Calculated properties

When the neutral Al_Zn defect in AlZnLa in Pnma (24-atom cell, from the pure elements) is calculated with r²SCAN, the formation energy is 0.08 eV.
We ran GGA-PBEsol on a neutral Te vacancy (site 1 of 7) in Hg2Zn5Te7 in R3m (42-atom cell, from the pure elements) and found that its formation energy is 1.96 eV.
We ran rVV10 on a neutral Ag vacancy in Ag2RhCl6 in R-3 (36-atom cell, from the pure elements) and found that its formation energy is 1.29 eV.
We ran GGA-PBEsol on a neutral Sc vacancy (site 2 of 3) in MgSc5Pt4 in P4/mmm (40-atom cell, from the pure elements) (remark: doubtful: a label or description may not fit the structure that was computed) and found that its formation energy is 1.88 eV.
We ran HSE on the neutral C_i defect in Ga4YLa3 in P4/mmm (32-atom cell, from the pure elements) (remark: doubtful: it includes the strain energy of another functional's geometry) and found that its formation energy is 0.41 eV.
When the neutral Ba_i defect in Ga4Pd3Ba in P4/mmm (32-atom cell, from the pure elements) is calculated with SOGGA (remark: doubtful: it includes the strain energy of another functional's geometry), the formation energy is 1.98 eV.
When the neutral Rh_i defect in RhCs3F6 in R-3 (30-atom cell, from the pure elements) is calculated with WC (remark: doubtful: it includes the strain energy of another functional's geometry), the formation energy is 4.86 eV.
We ran r²SCAN on the neutral V_O defect (site 3 of 4) in strontium stannate (SrSnO3) in C2221 (40-atom cell, from the pure elements) and found that its formation energy is 4.22 eV.
We ran r²SCAN on a neutral O vacancy (site 1 of 3) in keatite (SiO2) in P43212 (36-atom cell, Si-rich) and found that its formation energy is 1.27 eV.
When the neutral P_In defect (site 1 of 7) in In7N2PAs4 in Imm2 (28-atom cell, from the pure elements) is calculated with r2SCAN+D3(BJ)-ATM, the formation energy is 0.70 eV.
We ran GGA-PBEsol on the neutral V_Ru defect (6-fold site) in Pt2Ru3La8 in P-1 (26-atom cell, from the pure elements) and found that its formation energy is 0.38 eV.
When a neutral N vacancy (next to 3 Al, 2 Sc and 1 Y) in YSc3Al2N6 in C2/m (36-atom cell, from the pure elements) is calculated with GGA-PBEsol, the formation energy is 3.24 eV.
We ran GGA-PBEsol on the neutral Ru_In defect (14-fold site) in In3RuY in Pm-3m (30-atom cell, from the pure elements) (remark: doubtful) and found that its formation energy is 1.57 eV.
We ran rev-vdW-DF2 on a neutral Se vacancy (next to 3 Bi) in Ba2Bi2Se5 in P-3m1 (36-atom cell, from the pure elements) (remark: doubtful: it includes the strain energy of another functional's geometry) and found that its formation energy is 2.03 eV.
We ran PET-OMat-S+D3(BJ) (machine-learned potential) on the neutral V_S defect (site 2 of 2) in Zn4HgS2Te3 in R3m (40-atom cell, from the pure elements) and found that its formation energy is 3.50 eV.
When the neutral P_i defect in GaIn7P4As4 in Pmm2 (32-atom cell, from the pure elements) is calculated with BLYP (remark: doubtful: it includes the strain energy of another functional's geometry), the formation energy is 3.36 eV.
When the neutral V_Zn defect in ZnMnZr2 in P4/mmm (32-atom cell, from the pure elements) is calculated with GGA-PBEsol, the formation energy is 1.29 eV.
We ran r2SCAN+rVV10 on the neutral V_W defect (site 2 of 3) in W3NbS3Se5 in Cm (24-atom cell, from the pure elements) (remark: doubtful: the cell, or its vacuum, may be too small for this result) and found that its formation energy is 3.70 eV.
We ran MS-PBEl on a neutral N vacancy (site 2 of 2) in Zr3Mo3N4 in R32 (40-atom cell, from the pure elements) (remark: doubtful: it includes the strain energy of another functional's geometry) and found that its formation energy is 2.20 eV.
When a neutral Sn vacancy in Sc6AlSn in P4/mmm (32-atom cell, from the pure elements) is calculated with GGA-PBEsol, the formation energy is 4.21 eV.
When the neutral V_Pd defect in Pd2Rh5Ru in I4/mmm (32-atom cell, from the pure elements) is calculated with r2SCAN+D3(BJ)+SOC (remark: doubtful: it includes the strain energy of another functional's geometry), the formation energy is 1.94 eV.
When the neutral V_Cs defect (10-fold site) in CdCs3Br5 in I4/mcm (36-atom cell, from the pure elements) is calculated with r2SCAN+D4, the formation energy is 5.40 eV.
We ran r²SCAN on the neutral Vac_Si defect (next to 2 Si, 2 Ti and 2 V) in VTa2TiSi8 in C2 (36-atom cell, from the pure elements) and found that its formation energy is -1.01 eV.
When the neutral Cu_i defect in dicalcium plumbide (Ca2Pb) in Pnma (24-atom cell, Pb-rich) is calculated with GGA-PBEsol, the formation energy is 1.12 eV.